Computed values

LiTiAl$_{6}$ in P4/mmm, no. 123 / r2SCAN / shear elastic modulus: 73 GPa / modulus of elasticity: 174 GPa
ZrFe$_{6}$Ge$_{6}$ in P6/mmm, no. 191 / r2SCAN / shear elastic modulus: 89 GPa / modulus of elasticity: 222 GPa
Y$_{2}$Zn$_{2}$Te in R$\bar{3}$m, no. 166 / r2SCAN / shear elastic modulus: 33 GPa / modulus of elasticity: 84 GPa
Zr$_{5}$N$_{2}$ in C2/c, no. 15 / r2SCAN / shear elastic modulus: 74 GPa / modulus of elasticity: 192 GPa
CaBe$_{2}$As$_{2}$ in P$\bar{3}$m1, no. 164 / r2SCAN / shear elastic modulus: 55 GPa / modulus of elasticity: 132 GPa
Ba4Te2I3 in P-3m1 / r2SCAN / shear elastic modulus: 6 GPa / modulus of elasticity: 16 GPa
tellurium pentoxide in P2$_{1}$, no. 4 / r2SCAN / shear elastic modulus: 45 GPa / modulus of elasticity: 105 GPa
6R-CaSi2 in R-3m / r2SCAN / shear elastic modulus: 44 GPa / modulus of elasticity: 108 GPa
ThCuAs$_{2}$ in P4/nmm, no. 129 / r2SCAN / shear elastic modulus: 49 GPa / modulus of elasticity: 127 GPa
MgBe2Te3 in Cmc21 / r2SCAN / shear elastic modulus: 27 GPa / modulus of elasticity: 69 GPa
SrPd$_{2}$Si$_{2}$ in I4/mmm, no. 139 / r2SCAN / shear elastic modulus: 47 GPa / modulus of elasticity: 122 GPa
TiZn in P4/mmm, no. 123 / r2SCAN / shear elastic modulus: 66 GPa / modulus of elasticity: 167 GPa
InS in Pnnm / r2SCAN / shear elastic modulus: 19 GPa / modulus of elasticity: 47 GPa
BaTe$_{2}$O$_{6}$ in Cmcm, no. 63 / r2SCAN / shear elastic modulus: 38 GPa / modulus of elasticity: 100 GPa
potassium isocyanate in Ima2, no. 46 / r2SCAN / shear elastic modulus: 15 GPa / modulus of elasticity: 37 GPa
Zr$_{3}$GaC in Pm$\bar{3}$m, no. 221 / r2SCAN / shear elastic modulus: 81.7 GPa / modulus of elasticity: 206 GPa